First-principles data

r2SCAN meta-GGA run on ordered AuIn₀.₅Ga₀.₅O₂ (Pnnm) finished: average volume per atom = 13.3 A^3/atom
DFT (PBEsol) run on As₄BeGe₂Zn (I4̄) finished: average volume per atom = 20.9 A^3/atom
SevenNet-l3i5 (machine-learned potential) run on AgCl₅Na₄ (R3̄m) finished: average volume per atom = 22.9 A^3/atom
DFT-LDA run on C₅Si₃Ti₂ (I4̄m2) finished: average volume per atom = 11.2 A^3/atom
SevenNet-l3i5 (machine-learned potential) run on Pd₂Pt₃ (P3̄m1) finished: average volume per atom = 15.6 A^3/atom
PET-OMAD-S (machine-learned potential) run on CdInPS (R3m) finished: average volume per atom = 25.1 A^3/atom
HSE06 hybrid DFT run on AsB₃PSb (P3m1), (0001)-plane biaxial strain: -0.75% finished: average volume per atom = 14.1 A^3/atom
HSE06 hybrid DFT run on MgSc2Zn (P4mm) finished: average volume per atom = 21.4 A^3/atom